First-principles data

Task: estimate the r²SCAN result for interstitial Ge at the full screw dislocation core in silicon (Si) in Fd-3m, #227 (Burgers vector 1/2⟨110⟩, line along ⟨110⟩, core structure: glide set, reconstructed with a double period, one defect per 15.4 Å of line) (remark: not checked against measurements).
Answer: core-site defect level (0/-1) above bulk Ev 0.52 eV and +2/0 charge-state transition energy in the bulk crystal, away from the dislocation, referenced to the bulk valence band edge 0.42 eV

Q: What does RPBE give for boron nitride (BN) in P63mc, #186 (hexagonal wurtzite, tensile loading parallel to [10-10], cell otherwise free to deform)?
A: The true tensile stress at 1% strain is 8.54 GPa, the true tensile stress at 2.5% strain is 20.6 GPa, the true tensile stress at 5% strain is 38.1 GPa, the true tensile stress at 7.5% strain is 52.2 GPa, the true tensile stress at 8.8% strain is 57.1 GPa and the true tensile stress at 10% strain is 61.3 GPa.

Q: What does ωB97M-V//r²SCAN+rVV10 give for SiH(NMe2)3 adsorbed on bare β-Si3N4(0001) (coverage 0.67 per nm², reacted: split into SiC6H18N3 (on N and Si) and H (on N), 1 C-H bond opened) (remark: not checked against measurements; the surface is metastable, as it has a lower form; other products may be lower)?
A: The adsorption energy of the reacted state relative to the gas-phase molecule (negative if exothermic) is -6.75 eV.

Q: What does HSE06 give for Sc on Al's site in α-Al2O3 in R-3c (net spin 0 μB at charge 0 and 1 μB at charge -1)?
A: The ε(-1/0) − Ev is 7.65 eV and the Ec − ε(-1/0) is 0.46 eV.